| Compound | System | Method | Remark | Kinetic energy of the transmitted H [eV] | Share of its energy that the transmitted H keeps [%] | Exit angle of the transmitted H (from the normal) [degrees] | Scattering angle of the transmitted H (from its incident direction) [degrees] |
|---|---|---|---|---|---|---|---|
| F/Si(100) at a coverage of 13.5 atoms/nm² (starting from the clean p(2×2) buckled-dimer surface) | one impact of a neutral 25 eV H atom, incident along the normal, on a line that passes 0.72 Å from F 1.0 Å above the top and 1.81 Å from Si 0.2 Å below the top, slab at 0 K | r²SCAN molecular dynamics | not checked against measurements; the slab is thin for this impact; one trajectory, not a mean | 20.88 | 83.5 | 49 | 49 |